First-principles data

- BaNi2Bi2 (I4/mmm): DFT-r2SCAN abs. cross section per particle volume (small sphere in water, 400–700 nm) 20 μm²/μm³, abs. cross section per particle volume (small sphere in water, 700–1350 nm) 8.1 μm²/μm³